Calculated properties

When a (110)-oriented slab of ThSb (thorium monoantimonide) (thickness ≈ 11 Å, Ce substituted for the outermost Th) is calculated with DFT-PBEsol, the work function is 3.71 eV.